First-principles data

## H interstitial in amorphous In-Si-Zn-O (In:Si:Zn = 3:1:2), q = -1, d(H–In) = 1.73 Å, d_min(H···O) = 2.48 Å
DFT (r2SCAN) results
remark: a learned potential made the glass; this method's wavenumbers just missed their lab check
highest harmonic wavenumber of H: 1771 cm-1
Bader charge of H: -0.37 e

## H_O in a-InGaSnZnO (In:Ga:Sn:Zn = 2:1:1:2), defect charge +1, H bridging Ga and Sn at 1.62 and 1.90 Å respectively, H to nearest O 2.51 Å
DFT (r2SCAN) results
remark: a learned potential made the glass; this method's wavenumbers just missed their lab check
highest harmonic wavenumber of H: 1912 cm-1
Bader charge of H: -0.49 e

## H interstitial in amorphous Al-Sn-Zn-O (Al:Sn:Zn = 1:2:4), q = -1, d(H–Sn) = 1.71 Å, d_min(H···O) = 2.28 Å
DFT (r2SCAN) results
remark: a learned potential made the glass; this method's wavenumbers just missed their lab check
highest harmonic wavenumber of H: 1954 cm-1
Bader charge of H: -0.34 e

## one H atom captured in an O vacancy in a-InGaMgO_x (In:Ga:Mg = 1:1:1), charge +1, with H bonded to In at 1.96 Å, In at 2.18 Å, In at 2.20 Å, Mg at 2.21 Å, and 2.60 Å from the nearest O
DFT (r2SCAN) results
remark: a learned potential made the glass; this method's wavenumbers just missed their lab check
highest harmonic wavenumber of H: 1165 cm-1
Bader charge of H: -0.56 e

## V_O+H defect, one H occupying the O vacancy, in amorphous In2O3 (cells of 150 atoms), H bound to a pair of In atoms at distances of 1.86 and 2.35 Å, q = +1, no O closer to H than the one at 2.69 Å
DFT (r2SCAN) results
remark: a learned potential made the glass; this method's wavenumbers just missed their lab check
highest harmonic wavenumber of H: 1375 cm-1
Bader charge of H: -0.47 e

## H-occupied O vacancy in amorphous Sn-Zn oxide with Sn:Zn = 1:2, defect charge +1, H bridging Sn and Zn at 1.81 and 1.84 Å respectively, H to nearest O 2.52 Å
DFT (r2SCAN) results
remark: a learned potential made the glass; this method's wavenumbers just missed their lab check
highest harmonic wavenumber of H: 1609 cm-1
Bader charge of H: -0.43 e

## H interstitial in amorphous In-Hf-Zn-O (In:Hf:Zn = 3:1:2), defect charge -1, H bridging In and Hf at 1.79 and 2.11 Å respectively, H to nearest O 2.38 Å
DFT (r2SCAN) results
remark: a learned potential made the glass; this method's wavenumbers just missed their lab check
highest harmonic wavenumber of H: 1672 cm-1
Bader charge of H: -0.48 e

## H-occupied O vacancy in amorphous In-Sn oxide with In:Sn = 1:1, defect charge +1, H bridging Sn and In at 1.90 and 2.05 Å respectively, H to nearest O 2.58 Å
DFT (r2SCAN) results
remark: a learned potential made the glass; this method's wavenumbers just missed their lab check
highest harmonic wavenumber of H: 1264 cm-1
Bader charge of H: -0.45 e

## H at an interstitial site in amorphous In-La oxide (In:La = 5:1 at. ratio), H bound to a pair of In atoms at distances of 1.80 and 2.17 Å, q = -1, no O closer to H than the one at 2.57 Å
DFT (r2SCAN) results
remark: a learned potential made the glass; this method's wavenumbers just missed their lab check
highest harmonic wavenumber of H: 1492 cm-1
Bader charge of H: -0.41 e